Calculations on an excess chlorine atom in a-Ru72B28 (average over structural realizations, fractional occupancy 0.5 at the lowest-energy site, at equilibrium in an ideal Cl2 atmosphere) with PBEsol on rescaled r2SCAN geometries (remark: not checked against measurements; a most stable site has a host atom moved to another place, and a lower one may have been missed; a site's energy may be too low, if the glass itself settled; a cell of the glass isn't fully settled; a learned potential made the glass) yield a log10 of the gas pressure in bar (25 °C) of 68.1, a log10 of the gas pressure in bar (100 °C) of 56.4 and a log10 of the gas pressure in bar (400 °C) of 35.4.

Calculations on an excess argon atom in a-TaN (mean over cells, most stable site half filled in equilibrium with ideal Ar gas) with RPBE on rescaled r2SCAN geometries (remark: not checked against measurements; a most stable site has a host atom moved to another place, and a lower one may have been missed; a learned potential made the glass) yield a log10 of the gas pressure in bar (25 °C) of 75.3, a log10 of the gas pressure in bar (100 °C) of 61.5 and a log10 of the gas pressure in bar (400 °C) of 37.1.

Calculations on an excess bromine atom in a-Ru50Ta50 (average over structural realizations, fractional occupancy 0.5 at the lowest-energy site, at equilibrium in an ideal Br2 atmosphere) with r²SCAN (remark: not checked against measurements; a site's energy may be too low, if the glass itself settled; a most stable site has a host atom moved to another place, and a lower one may have been missed; a learned potential made the glass) yield a log10 of the gas pressure in bar (25 °C) of 66.2, a log10 of the gas pressure in bar (100 °C) of 54.8 and a log10 of the gas pressure in bar (400 °C) of 34.5.